Computed values

r2SCAN+rVV10 gives C₁₀H₁₇NO₃S [P1̄] a distance to the next valence band of 0.15 eV.
r2SCAN predicts that LiNd₆O₁₃B₃F₂ [C2/c] has a distance to the next valence band of 0.00 eV.
r2SCAN+rVV10 gives C4H8N10O6 [P21/c] a distance to the next valence band of 0.00 eV.
r2SCAN+rVV10 gives Sr₃Cs₂Br₈ [C2/m] a distance to the next valence band of 0.00 eV.
r2SCAN+rVV10 gives Ca₂P₂Se₆ [R3̄] a distance to the next valence band of 0.02 eV.
r2SCAN+rVV10 gives AgKSeCl₆ [P312] a distance to the next valence band of 0.00 eV.
r2SCAN+rVV10 predicts that Tl5AuCl4 [I4/m] has a distance to the next valence band of 1.46 eV.
r2SCAN gives InCsO₂ [Pna2₁] a distance to the next valence band of 0.00 eV.
r2SCAN predicts that Pb₄B₂O₁₀S [P2₁/c] has a distance to the next valence band of 0.00 eV.
r2SCAN gives Ti₂InKO₆ [C2/c] a distance to the next valence band of 0.00 eV.
r2SCAN gives Zn₄Er₈Ba₅O₂₁ [I4/m] a distance to the next valence band of 0.02 eV.
r2SCAN+rVV10 predicts that C₁₀H₁₆N₈O₃ [I4₁] has a distance to the next valence band of 0.00 eV.